Compound	Symmetry	Case	Functional	Remark	Result
VWSi₄	Cmmm, no. 65	-	r²SCAN	-	density of states within about 0.2 eV of the Fermi level 0.305 states/eV per atom
rock-salt TiN	Fm-3m	(001) surface, 4.2 Å film	GGA-PBE	-	density of states within about 0.2 eV of the Fermi level 0.556 states/eV per atom
AuIn2	P4/nmm	-	GGA-PBEsol	-	density of states within about 0.2 eV of the Fermi level 0.389 states/eV per atom
WGeSi(110) surface	I4mm, no. 107	7.0-Å-thick slab	r²SCAN	-	density of states within about 0.2 eV of the Fermi level 0.589 states/eV per atom
Hf₂SSeTe₂	Cm, no. 8	nanosheet, 2 layers thick	rev-vdW-DF2	doubtful	density of states within about 0.2 eV of the Fermi level 0.126 states/eV per atom
B2 FeCo	Pm-3m	(110) surface, 4.0 Å film	LDA	-	density of states within about 0.2 eV of the Fermi level 0.822 states/eV per atom; spin polarisation near the Fermi level -57.17 %; largest spin moment on one atom 2.959 μB
cementite-type Pd₃P(010) surface	-	3.7-Å-thick slab	r²SCAN	-	density of states within about 0.2 eV of the Fermi level 0.770 states/eV per atom
TaNi₂	-	(110) surface slab, around 11 Å in thickness	r²SCAN	-	density of states within about 0.2 eV of the Fermi level 0.538 states/eV per atom